DFT results

| compound | space group | system | theory | result |
|---|---|---|---|---|
| IGZO | R3m, rhombohedral | (101̄0) in-plane biaxial strain of +1% | PET-OMAD-S+D3(BJ) (machine-learned potential) | energy relative to the unstrained cell 1.677 meV/atom; mean in-plane stress, positive in tension 2.312 GPa |
| SrBeSbH | P3m1 | +1.5% uniaxial strain along [0001] | r2SCAN meta-GGA | volume 19 Å³/atom |
| Ag₂Si₂Sr | I4/mmm, tetragonal | - | PET-MAD-S 1.6 (machine-learned potential) | formation energy -0.3 eV/atom |
| wurtzite boron phosphide | - | (101̄0) plane strained biaxially by +1.5%, remaining dimensions unchanged | r2SCAN+D3(BJ) | energy relative to the unstrained cell 7.349 meV/atom; mean in-plane stress, positive in tension 6.814 GPa |